Ni5ZrO4(BO3)2 [Pmc21] by r²SCAN+U → bulk over shear modulus 2.40, longitudinal sound speed 7.05 km/s, transverse sound speed 3.65 km/s, mean sound speed 4.08 km/s, Debye temperature 566 K, minimum lattice thermal conductivity 1.7 W/(m K)
BaIr2O6 [R3] by DFT-r2SCAN → bulk over shear modulus 1.99, longitudinal sound speed 4.51 km/s, transverse sound speed 2.48 km/s, mean sound speed 2.76 km/s, Debye temperature 330 K, minimum lattice thermal conductivity 0.85 W/(m K)
BaNi2Sn2O7 [I4/mmm] by r²SCAN+U → bulk over shear modulus 1.78, longitudinal sound speed 6.50 km/s, transverse sound speed 3.68 km/s, mean sound speed 4.10 km/s, Debye temperature 530 K, minimum lattice thermal conductivity 1.5 W/(m K)
Sc4GeC2As [P-6m2] by DFT-r2SCAN (remark: metallic, and in good metals electrons carry most of the heat) → bulk over shear modulus 1.54, longitudinal sound speed 6.90 km/s, transverse sound speed 4.07 km/s, mean sound speed 4.51 km/s, Debye temperature 528 K, minimum lattice thermal conductivity 1.3 W/(m K)
SrLaPd2Sb2 [P-3m1] by r²SCAN+rVV10 (remark: metallic, and in good metals electrons carry most of the heat) → bulk over shear modulus 2.39, longitudinal sound speed 3.97 km/s, transverse sound speed 2.06 km/s, mean sound speed 2.30 km/s, Debye temperature 231 K, minimum lattice thermal conductivity 0.51 W/(m K)
TaVO5 [Pnma] by DFT-r2SCAN → bulk over shear modulus 2.60, longitudinal sound speed 6.45 km/s, transverse sound speed 3.25 km/s, mean sound speed 3.65 km/s, Debye temperature 427 K, minimum lattice thermal conductivity 1.1 W/(m K)
Sr2HfTaO6 [Fm-3m] by DFT-r2SCAN (remark: metallic, and in good metals electrons carry most of the heat) → bulk over shear modulus 2.06, longitudinal sound speed 6.30 km/s, transverse sound speed 3.42 km/s, mean sound speed 3.82 km/s, Debye temperature 477 K, minimum lattice thermal conductivity 1.3 W/(m K)
Y3Mg3RhIr2 [P-62m] by DFT-r2SCAN (remark: metallic, and in good metals electrons carry most of the heat) → bulk over shear modulus 2.48, longitudinal sound speed 4.44 km/s, transverse sound speed 2.27 km/s, mean sound speed 2.55 km/s, Debye temperature 277 K, minimum lattice thermal conductivity 0.67 W/(m K)
Sr2VO(AsO4)2 [Cc] by r²SCAN+U → bulk over shear modulus 2.05, longitudinal sound speed 5.74 km/s, transverse sound speed 3.12 km/s, mean sound speed 3.48 km/s, Debye temperature 441 K, minimum lattice thermal conductivity 1.2 W/(m K)
Lu(SeO3)F [P21/c] by DFT-r2SCAN → bulk over shear modulus 1.50, longitudinal sound speed 4.54 km/s, transverse sound speed 2.70 km/s, mean sound speed 2.99 km/s, Debye temperature 379 K, minimum lattice thermal conductivity 1.0 W/(m K)
La4N2Se3 [C2/m] by r²SCAN+rVV10 → bulk over shear modulus 1.94, longitudinal sound speed 3.80 km/s, transverse sound speed 2.10 km/s, mean sound speed 2.34 km/s, Debye temperature 237 K, minimum lattice thermal conductivity 0.52 W/(m K)
NiP4 [C2/m] by DFT-r2SCAN (remark: metallic, and in good metals electrons carry most of the heat) → bulk over shear modulus 3.93, longitudinal sound speed 6.15 km/s, transverse sound speed 2.68 km/s, mean sound speed 3.03 km/s, Debye temperature 361 K, minimum lattice thermal conductivity 1.0 W/(m K)